First-principles data

Formula & Space group & Functional & Result \\
\hline
ordered HgSb$_{0.5}$P$_{0.5}$ & R3m & r2SCAN+rVV10 & shortest Sb–P bond length 2.64 Å; shortest Hg–P bond length 2.94 Å; nearest-neighbour spacing d(Hg–Hg) 2.96 Å \\
Bi$_2$InCrO$_6$ & P2$_1$/c & r2SCAN+U & shortest Cr–O bond length 2.01 Å; shortest In–O bond length 2.17 Å; shortest Bi–O bond length 2.23 Å \\
BaMg$_2$As$_2$ & I4/mmm & r2SCAN+rVV10 & shortest Mg–As bond length 2.66 Å; shortest Ba–As bond length 3.58 Å \\
La8RhPd5 & I-4 & r2SCAN & shortest La–Rh bond length 2.82 Å; shortest La–Pd bond length 2.91 Å \\
BaRh3Zn2 & P6/mmm & r2SCAN & shortest Rh–Zn bond length 2.56 Å; shortest Ba–Zn bond length 3.25 Å \\
Y$_2$(CN$_2$)NCl & Cmmm & r2SCAN & shortest C–N bond length 1.22 Å; shortest Y–N bond length 2.19 Å; shortest Y–Cl bond length 3.13 Å \\
CeCdI$_6$ & P$\bar{3}$1m & r2SCAN+rVV10 & shortest Cd–I bond length 3.00 Å; shortest Ce–I bond length 3.02 Å \\
FeNiIr2 & P4/mmm & r2SCAN & shortest Fe–Ir bond length 2.60 Å; shortest Ni–Ir bond length 2.60 Å \\
YRhInAl4 & P4/mmm & r2SCAN & shortest Rh–Al bond length 2.54 Å; shortest In–Al bond length 3.07 Å; shortest Y–Al bond length 3.07 Å \\
Sc4CuAu3 & R-3m & r2SCAN & shortest Sc–Au bond length 2.80 Å; shortest Sc–Cu bond length 2.89 Å \\
RbNp$_2$S$_6$ & Immm & r2SCAN+rVV10 & nearest-neighbour spacing d(S–S) 2.09 Å; shortest Np–S bond length 2.77 Å; shortest Rb–S bond length 3.40 Å \\
HfCo$_5$ & F$\bar{4}$3m & r2SCAN & nearest-neighbour spacing d(Co–Co) 2.36 Å; shortest Hf–Co bond length 2.77 Å \\
K$_2$TlI$_3$ & Immm & r2SCAN+rVV10 & shortest K–I bond length 3.49 Å; shortest Tl–I bond length 3.49 Å \\
Na$_8$I$_3$Br$_4$ & C2/m & r2SCAN+rVV10 & shortest Na–Br bond length 2.98 Å; shortest Na–I bond length 3.06 Å \\
Nb$_4$C$_3$N & P2/c & r2SCAN & shortest Nb–C bond length 2.16 Å; shortest Nb–N bond length 2.29 Å \\
LaNiPoO$_6$ & C2 & r2SCAN+U & shortest Ni–O bond length 1.88 Å; shortest Po–O bond length 2.01 Å; shortest La–O bond length 2.44 Å \\
Na$_4$EuSi$_2$Po$_6$ & C2 & r2SCAN+rVV10 & nearest-neighbour spacing d(Si–Si) 2.36 Å; shortest Si–Po bond length 2.62 Å; shortest Na–Po bond length 3.26 Å; shortest Eu–Po bond length 3.34 Å \\
FePd$_2$Pt & P2$_1$/m & r2SCAN & shortest Fe–Pt bond length 2.59 Å; shortest Fe–Pd bond length 2.64 Å; nearest-neighbour spacing d(Pd–Pd) 2.68 Å \\
LaMg$_2$PtIn & I4mm & r2SCAN & shortest Mg–Pt bond length 2.75 Å; shortest Pt–In bond length 2.79 Å; shortest La–Pt bond length 3.22 Å \\
Sc4AuC2Sb & P-6m2 & r2SCAN & shortest Sc–C bond length 2.29 Å; shortest Sc–Au bond length 2.90 Å; shortest Sc–Sb bond length 3.09 Å \\
Zr$_5$AlSn$_2$ & I4/mcm & r2SCAN & nearest-neighbour spacing d(Al–Al) 2.77 Å; nearest-neighbour spacing d(Zr–Zr) 2.77 Å; shortest Zr–Al bond length 2.91 Å; shortest Zr–Sn bond length 2.95 Å \\
LaNiC2 & Cc & r2SCAN & nearest-neighbour spacing d(C–C) 1.36 Å; shortest Ni–C bond length 1.98 Å; shortest La–C bond length 2.77 Å \\
C$_{14}$H$_{12}$ClIN$_2$O$_4$ & P$\bar{1}$ & r2SCAN+rVV10 & shortest C–I bond length 2.06 Å \\
CrVO$_3$ & P1 & r2SCAN+U & shortest V–O bond length 1.95 Å; shortest Cr–O bond length 1.96 Å \\
RbLiZnBr4 & P21/m & r2SCAN+rVV10 & shortest Zn–Br bond length 2.37 Å; shortest Li–Br bond length 2.51 Å; shortest Rb–Br bond length 3.38 Å \\
rocksalt AmSe & - & r2SCAN+rVV10 & shortest Am–Se bond length 3.00 Å \\
KLi$_2$AsO$_4$ & I$\bar{4}$2m & r2SCAN & shortest As–O bond length 1.70 Å; shortest Li–O bond length 2.08 Å; shortest K–O bond length 2.57 Å \\
ordered W$_{0.25}$Mo$_{0.75}$TeSe & P3m1 & r2SCAN+rVV10 & shortest Mo–Se bond length 2.55 Å; shortest W–Se bond length 2.56 Å; shortest Mo–Te bond length 2.70 Å \\
In$_4$Ga$_3$Sn$_2$ & C2/c & r2SCAN & nearest-neighbour spacing d(Ga–Ga) 2.65 Å; shortest Ga–Sn bond length 2.85 Å; shortest In–Ga bond length 2.96 Å; nearest-neighbour spacing d(In–In) 3.00 Å \\
Ca$_2$NpO$_5$ & C2/c & r2SCAN+U & shortest Np–O bond length 1.99 Å; shortest Ca–O bond length 2.26 Å \\
CaYPt2Ga2 & P-3m1 & r2SCAN & shortest Pt–Ga bond length 2.53 Å; shortest Y–Pt bond length 3.03 Å; shortest Ca–Ga bond length 3.19 Å \\
LaIr3P & I4mm & r2SCAN & shortest Ir–P bond length 2.27 Å; shortest La–Ir bond length 3.00 Å \\